First-principles data

* Al-for-Ga substitution with extra F near the interface of a-SiO$_{2}$ capping a-InGaZnO$_{4}$ (model 2), at a depth of 6.4 Å in amorphous InGaZnO$_{4}$ from interface 1: DFT-HSE06 (remark: one site in one model; its depth differs with its charge) net spin moment (charge state +1) 0.00 μB